Computed values

HSE06 gives tetragonal Al3IrFe2 in P4/mmm an average DOS within approximately ±0.2 eV of the Fermi level of 0.170 states/eV per atom, a spin polarisation of the electronic states near the Fermi level of -3.80 % and a largest on-site spin moment of 2.522 μB.
r²SCAN gives the (101) surface plane of tetragonal RhMn4Ta5 in P4/mmm (11.8 Å film) (remark: doubtful: two programs disagree under PBEsol) an average DOS within approximately ±0.2 eV of the Fermi level of 0.575 states/eV per atom and a largest on-site spin moment of 4.080 μB.
PBEsol predicts that the (110) surface plane of monoclinic Sn5Pd2La4 in C2/m (12.9 Å film) has an average DOS within approximately ±0.2 eV of the Fermi level of 0.717 states/eV per atom.
HSE06 predicts that the (100) surface plane of orthorhombic CoVGe in Pnma (14.9 Å film) has an average DOS within approximately ±0.2 eV of the Fermi level of 0.316 states/eV per atom.
r²SCAN predicts that a slab cut parallel to the (10-11) plane of Sn4Cu2Ag (about 7 Å thick (on the ordered crystal's own axes)) has an average DOS within approximately ±0.2 eV of the Fermi level of 0.373 states/eV per atom.
PBEsol gives tetragonal GaAg3Sr in I4mm an average DOS within approximately ±0.2 eV of the Fermi level of 0.469 states/eV per atom.
HISS gives monoclinic MoWLa2C3 in Cm an average DOS within approximately ±0.2 eV of the Fermi level of 0.253 states/eV per atom.
r2SCAN+SOC predicts that the (110) surface of Y5Au4Al in P4/mmm (5.0 Å film) (remark: doubtful) has an average DOS within approximately ±0.2 eV of the Fermi level of 1.010 states/eV per atom.
r²SCAN gives the (11-20) surface of InGaTe in P3m1 (10.4 Å film) an average DOS within approximately ±0.2 eV of the Fermi level of 0.268 states/eV per atom.
PBEsol gives a (100) film of CaPdAuGa2 (about 8 Å thick (on the ordered crystal's own axes), with Ag for the outermost Au) an average DOS within approximately ±0.2 eV of the Fermi level of 0.638 states/eV per atom.
r2SCAN+SOC gives rhombohedral Fe2LaSi in R3m an average DOS within approximately ±0.2 eV of the Fermi level of 0.693 states/eV per atom, a largest on-site spin moment of 2.140 μB and a maximum absolute local orbital moment of 0.030 μB.
HSE06 predicts that the (010) surface of PtCu2Al in C2/m (8.3 Å film) (remark: doubtful) has an average DOS within approximately ±0.2 eV of the Fermi level of 0.278 states/eV per atom.